DFT results

a film of trigonal MgBr₂ (0001) on hexagonal LaSeF (101̄2), fit 2 was studied in r²SCAN+rVV10, where its work of separation W_sep equals 0.280 J/m^2, its minimum interfacial distance equals 2.98 Å and its interface dipole Δ equals -0.304 eV. a film of hexagonal BaAg₅ (0001) on cubic PtIn₂ (111) was studied in r²SCAN+rVV10, where its work of separation W_sep equals 1.64 J/m^2, its minimum interfacial distance equals 2.62 Å and its Φ(BaAg₅) − Φ(PtIn₂) equals -0.208 eV. Fm-3m NaI(100) on P42/m PdS(001) was studied in r²SCAN+rVV10, where its work of separation W_sep equals 0.478 J/m^2, its minimum interfacial distance equals 2.78 Å and its interface dipole Δ equals -0.578 eV. Within r²SCAN+rVV10, a film of tetragonal MgF₂ (110) on cubic SiC₂N₄ (110) is found to have a work of separation W_sep of 0.139 J/m^2, a minimum interfacial distance of 2.19 Å and an interface dipole Δ of 2.38 eV. the Fe (110)/baddeleyite-type HfO₂ (1̄11) interface was studied in r²SCAN+rVV10 (remark: this method failed a lab check: a work of adhesion's change between two substrates), where its work of separation W_sep equals 1.69 J/m^2, its work of adhesion (limited to the metal's work of cohesion) equals 1.69 J/m^2 and its Young's contact angle equals 114 °. Within r²SCAN+rVV10, a film of cubic MgO (100) on orthorhombic BaZnOS (010) is found to have a work of separation W_sep of 0.358 J/m^2, a minimum interfacial distance of 2.81 Å and an interface dipole Δ of -0.208 eV. a film of hexagonal Ti (0001) on cubic CuI (111)A, fit 2 was studied in r²SCAN+rVV10 (remark: this method failed a lab check: work of separation), where its work of separation W_sep equals 1.92 J/m^2. Within r²SCAN+rVV10, Ia-3 Dy2O3(110) on F-43m SiC(110) is found to have a work of separation W_sep of 2.02 J/m^2, a minimum interfacial distance of 1.69 Å and an interface dipole Δ of -2.76 eV. Within r²SCAN+rVV10, F-43m ZnS(110) on P21/m HfSe3(001), fit 2 is found to have a work of separation W_sep of 0.229 J/m^2, a minimum interfacial distance of 3.42 Å and an interface dipole Δ of 0.121 eV. Within r²SCAN+rVV10, a film of tetragonal ZnSnP₂ (110) on tetragonal CuGaSe₂ (110) is found to have a work of separation W_sep of 1.56 J/m^2, a minimum interfacial distance of 2.21 Å and an interface dipole Δ of -0.0202 eV. Within r²SCAN+rVV10, a film of hexagonal Sm (0001) on cubic BaS (100) (remark: this method failed a lab check: work of separation) is found to have a work of separation W_sep of 0.916 J/m^2. Within r²SCAN+rVV10, a film of tetragonal Hf₅Te₄ (110) on cubic BP (110) (remark: this method failed a lab check: work of separation) is found to have a work of separation W_sep of 1.03 J/m^2.